Calculated properties

Within DFT (PBEsol), an ordered substitutional alloy with Re occupying 1/16 of the Ru sites in Ru [P6$_{3}$/mmc, no. 194] (neutral Ru$_{15}$Re supercell, space group P-6m2, uniaxial tension along [0001], all other stress components relaxed) (remark: not checked against measurements; earlier instabilities weren't tested; the pure host has one before its peak; too small to tell from the k-mesh's error) is found to have a change in the ideal tensile strength from the pure host's of 1.4 %.
An ordered substitutional alloy with La occupying 1/16 of the Cu sites in Cu [Fm-3m, no. 225] (neutral Im-3m Cu$_{15}$La cell, [110] uniaxial tensile loading, all other stresses relaxed to zero) was studied in RPBE (remark: not checked against measurements; so low a stress is rough, and there may be a later peak; earlier instabilities weren't tested), where its change in the ideal tensile strength from the pure host's equals -68.3 %.